amorphous In-Ga-Zn oxide (In:Ga:Zn = 10:1:1), In atom (bonded to 5 O; 3.84 Å from the defect) at an O vacancy holding two H (charge +2; as one H on metal and a hydroxyl; the missing O was bonded to 2 In and 1 Ga; nearest metals Ga at 1.8 Å, In at 2.0 Å, In at 2.3 Å, In at 3.2 Å and In at 3.5 Å) | LAK on r2SCAN geometries (remark: such values missed their lab check, which had only other elements; a learned potential made the glass) | quadrupole coupling C_Q of ¹¹⁵In: 221 MHz
bilayer of a-Al<sub>2</sub>O<sub>3</sub> on top of a-SiO<sub>2</sub>, Al atom (bonded to 5 O at 1.74 to 1.90 Å; 2.5 Å from the defect's centre; 4.8 Å into the amorphous Al2O3 from the interface) at an O vacancy (charge +2; 3.7 Å into the amorphous Al2O3 from the interface) in a stack | HSE06 ΔSCF (remark: atoms' shifts narrowly missed their lab check; one small model of the interface; includes a wider rearrangement of the stack; the frozen core made Al's shifts 12% off in test molecules) | core-level Al 2p binding-energy shift (relative to the mean line inside the amorphous Al2O3 without the defect): 0.95 eV
monocation [Mo(C<sub>3</sub>H<sub>2</sub>O<sub>4</sub>)(H<sub>2</sub>O)<sub>4</sub>]⁺ in water solution, octahedral, quartet, ligand bound by 2 carboxyl O; ligand, in any protonation state: malonate | ωB97M-V/SMD//B3LYP-D4 with no outer waters | intrinsic atomic orbital charge on Mo: 1.52 e | intrinsic atomic orbital charge on the malonate ligand: -1.32 e | mean intrinsic atomic orbital charge per water ligand: 0.20 e | intrinsic atomic orbital charge on the most positive H: 0.448 e | spin population on Mo: 2.84
Si<sub>3</sub>N<sub>4</sub>(0001) (β phase) covered by NH<sub>2</sub> at 6.0 per nm² and NH at 6.0 per nm², etch step (*N)2(*NH)SiF + HF(g) + NH3(g) → (*N)2SiF2···*NH2 + NH3(g) (HF adding across the Si-N back bond (to *NH), with NH3 as the proton's relay), 1.50 nm² slab cell | r2SCAN+rVV10 | zero-point correction to the activation barrier (from the adsorbed state): -0.05 eV | zero-point correction to the transition-state energy (relative to the separated reactants): 0.09 eV | zero-point correction to the co-adsorption energy of both molecules before reaction: 0.14 eV | zero-point correction to the reaction energy (from the separated reactants to the separated products): 0.14 eV
vacant oxygen site near the boundary between the Al<sub>2</sub>O<sub>3</sub> overlayer and indium-terminated InP(001), 0.1 Å into the amorphous Al2O3 from interface 1, the upper cation-terminated (001) face of InP against Al2O3, total charge 0, reaction: the O vacancy + H2 → 2 H on its cations | RPBE (remark: one path at one site in one model; the products have a lower arrangement; not checked against measurements) | reverse barrier: 0.94 eV | reaction energy (final less initial state): 0.01 eV
SiHCl<sub>3</sub>* → SiHCl<sub>2</sub>* + Cl* on a NiSi(111) slab (Ni/Si-terminated) with a preadsorbed EtCp coverage of 1.9 nm⁻², slab cell with a surface area of 1.54 nm² | harmonic transition-state theory on optB88-vdW//rev-vdW-DF2 (remark: the same calculation in rev-vdW-DF2 missed its lab check on clean surfaces' barriers; the layer rearranges into a higher form than its reference, and a lower one may exist) | log10 of the forward rate constant in s⁻¹ (200 °C): 0.9 | log10 of the forward rate constant in s⁻¹ (300 °C): 2.9 | log10 of the forward rate constant in s⁻¹ (400 °C): 4.3 | log10 of the backward rate constant in s⁻¹ (300 °C, per site at unit coverages): -9.9 | log10 of the reaction probability per collision from the gas (300 °C, if the layer doesn't block it): -7.3
ZnEt2 adsorbed on hydroxylated α-Al2O3(1-102), with 4.1 terminal OH and 4.1 bridging OH per nm², adsorbed as the whole molecule, 0.82 per square nanometre | ωB97M-V//r2SCAN+rVV10 (remark: not checked against measurements) | adsorption energy (negative if bound): -1.51 eV
amorphous GaZnO_x (Ga/Zn = 2/1), O atom (neighbours Ga at 1.84 Å (which has 3 O), Zn at 1.88 Å (3 O), Zn at 1.97 Å (4 O); 2.92 Å from the defect) at an O vacancy holding one H (charge 0; as H on metal; the missing O was bonded to 3 Ga; nearest metals Ga at 2.2 Å, Ga at 2.3 Å, Ga at 2.4 Å, Ga at 2.7 Å and Zn at 3.0 Å) | DFT (r2SCAN) (remark: not checked against measurements; a learned potential made the glass; this form is never the stable one in HSE06) | isotropic ¹⁷O hyperfine coupling: -60.3 MHz | principal ¹⁷O hyperfine value (smallest in size): -43.5 MHz | principal ¹⁷O hyperfine value (middle in size): -44.0 MHz | principal ¹⁷O hyperfine value (largest in size): -93.3 MHz
monoclinic zirconia, (Y<sub>Zr</sub> + V<sub>O</sub>) complex, charge 0, spin 1/2, on the O site with 3 Zr at a mean 2.09 Å, about C1 symmetry, nucleus: O with 3 Zr at 2.11 to 2.30 Å and 1 Y at 2.29 Å, 4.52 Å from the atom with the most spin | hybrid DFT (HSE06) | isotropic ¹⁷O hyperfine coupling a: -5.16 MHz | axial ¹⁷O hyperfine coupling b (A∥ = a + 2b): -3.16 MHz | quadrupole coupling eQVzz/h of ¹⁷O: 1.52 MHz | field-gradient asymmetry η: 0.23 | net spin on the atom (in its Voronoi cell): 0.045 electrons | net s spin on the atom (in its PAW sphere): 0.001 electrons
H-covered Si(110) with one adatom bound to each topmost Si, etch step H2O2(g) → H2O (near the surface, with no covalent bond to it) + O (on the site's own Si and its neighbour Si), with the surface's Si-Si (the named bond) parted (the first reaction of H2O2 near the Si-Si chain bond of (*Si)(*SiH)2SiH), A<sub>cell</sub> = 1.25 nm² | HSE06-D3(BJ)//r2SCAN+rVV10 with a ωB97M-V cluster correction (remark: not checked against measurements) | adsorption energy before reaction (negative if bound): -0.18 eV | reaction energy (from the separated reactants to the product): -4.96 eV
gas-phase ligand exchange Al(CH3CH(CH3)O)(CH3)2 + GeH4 → AlH(CH3CH(CH3)O)(CH3) + GeH3CH3 | ωB97X-D3(BJ) | activation entropy at 298 K and 1 bar (from separated reactants, singlet path): -180.1 J/(mol K) | zero-point contribution to the activation enthalpy (from separated reactants, singlet path): 10.2 kJ/mol
CH<sub>3</sub>CH(CH<sub>3</sub>)OH* dissociation to CH<sub>3</sub>CH(CH<sub>2</sub>)OH* + H* on PF<sub>3</sub>/Ir(111) with 2.9 PF<sub>3</sub> species/nm², slab cell with a surface area of 1.03 nm² | harmonic transition-state theory on rev-vdW-DF2 (remark: this method missed its lab check on clean surfaces' barriers; any barrier to entering the layer is left out; may be too fast, as any rise to the separated fragments isn't counted) | log10 of the reaction probability per collision from the gas (300 °C, if the layer doesn't block it): -2.4